Calculated properties

Formula  Symmetry  Functional  Remark  E_mix (ref. Ba₂ZrO₄ and Ba₂SnO₄, both I4/mmm) [meV atom⁻¹]
orthorhombic barium zirconium tin oxide (Ba₄ZrSnO₈)  Cmmm  HSE06  doubtful: it includes the strain energy of another functional's geometry  -6.844